* Na5Li2Mn3Se10 (space group C2/m): r2SCAN Se-p fraction of N(EF) 93 %
* BiPtSe (space group P213, No. 198): r2SCAN Se-p fraction of N(EF) 33 %
* NaMnSe2 (space group P3m1): r2SCAN Se-p fraction of N(EF) 81 %
* CoPt3Se8 (space group P-3m1, No. 164): r²SCAN+rVV10 Se-p fraction of N(EF) 74 %